Hf$_3$Pd$_{12}$Au [P4/mmm]
functional: r2SCAN
field gradient Vzz (Au): 3.17 ×10²¹ V/m²
field gradient's asymmetry (Au): 0.00
quadrupole coupling size (Au): 42.0 MHz
highest NQR line (Au): 21.0 MHz

calcium metaplumbate [Pnma]
functional: r²SCAN + spin-orbit coupling
remark: The undoped crystal's own electrons and holes change the coefficient by 10 μV/K or more up to 10¹⁸ per cm³ at 900 K, and the second set's often at heavier doping and lower temperature too. Those values hang on the gap, and on giving electrons and holes the same relaxation time. r2SCAN usually makes a gap too narrow. HSE06 gives these bands a gap of 1.70 eV
undoped carriers of each sign (600 K): 8.6e+14 per cm³

Gd$_2$IrAl$_4$Ge$_2$ [I4/mmm]
functional: r2SCAN
field gradient Vzz (Ir): 11.7 ×10²¹ V/m²
field gradient's asymmetry (Ir): 0.02

Au$_2$In$_2$Se$_3$S [C2]
functional: r²SCAN+rVV10
field gradient Vzz (Au): -40.3 ×10²¹ V/m²
field gradient's asymmetry (Au): 0.26
quadrupole coupling size (Au): 533 MHz
highest NQR line (Au): 269 MHz

MgCu2 [Fd-3m]
functional: revPBE+D3
isotropic shear modulus: 50.7 GPa
isotropic Young's modulus: 132 GPa
isotropic Poisson's ratio: 0.306
elastic constant C11: 165 GPa
elastic constant C12: 88.2 GPa
elastic constant C13: 88.2 GPa
experiment: shear modulus 36 GPa (Voigt average from measured stiffnesses), C11 123 GPa, C12 71.7 GPa

Sc$_3$Zr$_3$FeBi$_2$ [P-62m]
functional: r²SCAN + spin-orbit coupling
orbital moments (spins along c, Fe): 0.059 μB
orbital moments (spins along a, Sc): -0.006 μB
orbital moments (spins along a, Zr): -0.005 μB
orbital moments (spins along a, Fe): 0.044 μB

alpha-germanium(II) telluride [R3m]
functional: BEEF-vdW
elastic constant C33: 22.8 GPa
elastic constant C44: 18.3 GPa
elastic constant C66: 27.1 GPa

Hf$_3$GeO$_8$ [P-43m], Nb at the Hf position, in the growth that favours it most
functional: r²SCAN with HSE06 band edges
formation energy with Fermi level in mid gap: 0.05 eV

scheelite-type LuVO4 [I41/a], N on O's site, in the growth that favours it most
functional: r²SCAN with HSE06 band edges
remark: further charges may be stable
formation energy with Fermi level at valence band top (charge +2): -0.38 eV

Ca$_5$Ge$_2$As [I4/mcm]
functional: r2SCAN
energy above hull: 17 meV/atom
cohesive energy: 3.54 eV/atom
density: 3.28 g/cm³

SiGe (110) with a ZnGeAs$_2$ (110) overlayer
functional: r²SCAN+rVV10
remark: not checked against measurements
valence offset (film less substrate): -0.19 eV
conduction offset (film less substrate): -0.27 eV

Na$_3$BP$_2$ [P2$_1$/c], Gd at the Na position, site 4e at 0.24 0.07 0.98
functional: r²SCAN with HSE06 band edges
remark: 4f levels left out
transition level below conduction band (0/-1): 0.37 eV